Simulation summary

DFT-HSE06 run on Fe4Pt2Pd2Ni, (100)-oriented film, around 11 Å in thickness, indices relative to the ordered structure's axes, outermost Pd exchanged for Co finished: vacuum work function = 4.31 eV
HISS run on FePd2Ni6 (space group C2/m), (001) surface, 10.8 Å film (remark: doubtful: the run may have ended in a false, metastable or unconverged electronic or spin state) finished: vacuum work function = 4.21 eV
GAM run on Ge3Si2C (space group P3m1), (11-20) surface, 7.3 Å film finished: vacuum work function = 4.45 eV
DFT-r2SCAN run on MnP-type WP (space group Pnma), (010) surface, 8.1 Å film finished: vacuum work function = 4.56 eV
DFT-PBEsol run on V8Al (space group I4/mmm), (110) surface, 18.9 Å film finished: vacuum work function = 4.86 eV
DFT-r2SCAN run on Ti3RhPt2, (110)-oriented film, thickness ≈ 8 Å, indexed as {110} in the underlying tetragonal cell, Ni substituted for the outermost Pt finished: vacuum work function = 4.09 eV
DFT-PBEsol run on KCoCl3, (10-10) film, about 12 Å thick (on the ordered crystal's own axes), with Cs for the outermost K finished: vacuum work function = 4.18 eV
DFT-r2SCAN run on MgCoO3(0001) surface (space group R-3), t_film = 9.0 Å finished: vacuum work function = 7.30 eV